DFT results

PBE0@PBE gives Hg2ZnTe3 in C2 a calculated energy band gap of 1.77 eV.

SevenNet-0 (machine-learned potential) gives Ge6SiC5 in Cm (at 8 GPa) (remark: doubtful: it relaxed to a cell whose proportions differ from the given one's by over 8%) a V/N of 12.5 Å^3/atom.